First-principles data

According to r2SCAN+rVV10, ThMo₆Se₃S₅ in R3 has a ΔHf of -1.02 eV atom⁻¹. According to r2SCAN+rVV10, the (001) facet of intermetallic Hf₂Bi in I4/mmm has a surface energy per unit area of 0.90 J m-2. According to r2SCAN+rVV10, Ag₂HgGeTe₄ in I4̄2m has a ΔHf of -0.08 eV atom⁻¹. At the DFT-r2SCAN level, the (011) facet of La₄GeS₂ in Cmcm shows a surface energy per unit area of 0.79 J m-2.